{"compound": "CsRbLi2Te2", "space_group": "P4mm", "method": "PET-OMat-S (machine-learned potential)", "min. optical phonon freq. at Γ (imag. as negative) [1/cm]": 51.59}